DFT results

Sr2Zr3O8 (110) (C2/m); r2SCAN meta-GGA; surface energy per unit area: 1.06 J/m²
MgGa2SiP4 (001) (I-42m); r2SCAN meta-GGA; surface energy per unit area: 1.10 J/m²